DFT results

According to r²SCAN, AlBN2 [R3m] (remark: doubtful) has a hole conductivity effective mass (directional harmonic mean) of 0.671 mₑ.

According to AM05, ilmenite-type MgGeO3 [R-3] has a hole conductivity effective mass (directional harmonic mean) of 1.998 mₑ.

According to MS-B86bl, Ba5Bi2O2 [P4/mmm] has a hole conductivity effective mass (directional harmonic mean) of 0.195 mₑ.

According to r²SCAN, PdSrF₆ [R-3m, No. 166] has a hole conductivity effective mass (directional harmonic mean) of 4.447 mₑ.

At the r²SCAN level, ScAu₅S₄ [P-1, No. 2] (remark: doubtful) shows a hole conductivity effective mass (directional harmonic mean) of 0.753 mₑ.

According to PBEsol, TaMg₂N₃ [Cmce, No. 64] has a hole conductivity effective mass (directional harmonic mean) of 0.982 mₑ.

At the WC level, Mg2Hg3Se5 [I-4m2] shows a hole conductivity effective mass (directional harmonic mean) of 0.158 mₑ.

At the WC level, TiSiO4 [Cmmm] shows a hole conductivity effective mass (directional harmonic mean) of 1.717 mₑ.

At the r²SCAN+D3(BJ) level, 1T-PtS2 [P-3m1] (+6.75% shear strain between [11-20] and [0001]) (remark: doubtful) shows a hole conductivity effective mass (directional harmonic mean) of 0.473 mₑ.

According to r²SCAN+D3(BJ)-ATM, C₇H₈O₂Te [P-1, No. 2] has a hole conductivity effective mass (directional harmonic mean) of 2.197 mₑ.

According to PBEsol, CO₂ [C222₁, No. 20] (remark: doubtful) has a hole conductivity effective mass (directional harmonic mean) of 2.253 mₑ.

At the PBEsol level, ordered Rb₁.₅Na₀.₅AuBi [Pm, No. 6] (remark: doubtful) shows a hole conductivity effective mass (directional harmonic mean) of 1.212 mₑ.

According to HSE06+D3, C₈H₁₀INO [P-1, No. 2] (remark: doubtful) has a hole conductivity effective mass (directional harmonic mean) of 4.822 mₑ.

At the r²SCAN level, Na2ScFeO4 [P2/m] (remark: doubtful) shows a hole conductivity effective mass (directional harmonic mean) of 1.472 mₑ.

At the r²SCAN+rVV10 level, C26H8Br2F14N2O4 [P-1] (at 1 GPa) (remark: doubtful) shows a hole conductivity effective mass (directional harmonic mean) of 4.712 mₑ.

At the HSE06+D3(BJ) level, C₃I₃N₃ [R-3c, No. 167] (remark: doubtful) shows a hole conductivity effective mass (directional harmonic mean) of 2.862 mₑ.

According to rev-vdW-DF2, HSbS₂ [C2/m, No. 12] (remark: doubtful) has a hole conductivity effective mass (directional harmonic mean) of 0.979 mₑ.

At the r²SCAN level, GaAgSe₂O₈ [C2/m, No. 12] (+1.2% [001] uniaxial strain) (remark: doubtful) shows a hole conductivity effective mass (directional harmonic mean) of 4.356 mₑ.

According to HSE06+D3, CH6BF4N3 [R3m] (remark: doubtful) has a hole conductivity effective mass (directional harmonic mean) of 3.909 mₑ.

At the TASK level, N [P6₃/mmc, No. 194] ((0001) in-plane biaxial strain of +1%) (remark: doubtful) shows a hole conductivity effective mass (directional harmonic mean) of 3.431 mₑ.

According to PBEsol, ordered Hf₀.₂₅Zr₀.₇₅O₂ [R-3m, No. 166] has a hole conductivity effective mass (directional harmonic mean) of 0.707 mₑ.

At the r²SCAN level, NiSr₃N₂O [P4/mmm, No. 123] (under biaxial strain of +1.5% in the (001) plane, other dimensions fixed) shows a hole conductivity effective mass (directional harmonic mean) of 0.993 mₑ, a highest spin moment of any atom of 1.072 μB, a strain energy per atom of 4.131 meV atom⁻¹ and an average of the two in-plane principal stresses (tension taken as positive) of 2.558 GPa.

At the r²SCAN level, GeSi₁₃ [Cm, No. 8] (P = 0.5 GPa) shows a hole conductivity effective mass (directional harmonic mean) of 0.214 mₑ.

According to PBEsol, La₄SeS₃O₄ [Cm, No. 8] (P = 4 GPa) (remark: doubtful) has a hole conductivity effective mass (directional harmonic mean) of 0.823 mₑ.